First-principles data

Calculations on oxygen vacancy near the a-SiO₂/a-InGaZnO₄ interface (model 2) (site in the amorphous SiO₂ film, 2.9 Å off interface 1, CN = 2 (Si)) with r2SCAN (remark: one site in one model; the defect moves or rebonds away from this site; includes a wider rearrangement of the stack; the carrier is trapped on other atoms nearby; not converged with the cell's size; the same calculation in HSE06 missed its lab check) yield a disproportionation energy U_eff for 2 D^q → D^(q+1) + D^(q−1), q = +1 of -0.25 eV.

Calculations on amorphous InGaZnO₄ with one O atom replaced by N (O site, originally CN = 3 with r(O–Ga) = 1.84, 1.88 Å and r(O–Zn) = 2.03 Å) with HSE06 (remark: a learned potential made the glass; not checked against measurements, and a related check on crystals missed; a single hole may be bound too weakly; one site in one model) yield an effective electron correlation energy (U) of -0.07 eV.

With DD-PBE0, we obtain for nitrogen incorporated in place of oxygen in an amorphous In-Ga-O network (In-to-Ga ratio of 3 to 1) (oxygen position formerly bound to one gallium (2.01 Å) and three indium atoms (2.07, 2.08, 2.28 Å)) (remark: a learned potential made the glass; not checked against measurements, and a related check on crystals missed; a single hole may be bound too weakly; one site in one model) an effective electron correlation energy (U) of -0.60 eV.

With HISS, we obtain for a peroxo defect of charge +2 arising from hole self-trapping in noncrystalline In-Ga oxide (In:Ga molar ratio 2:1) (on atoms no more than a few Å from an O site at the VB top that originally had one Ga–O bond of 1.81 Å and In–O bonds of 2.08 and 2.14 Å) (remark: a learned potential made the glass; not checked against measurements, and a related check on crystals missed; a single hole may be bound too weakly; one site in one model) an effective electron correlation energy (U) of -1.41 eV.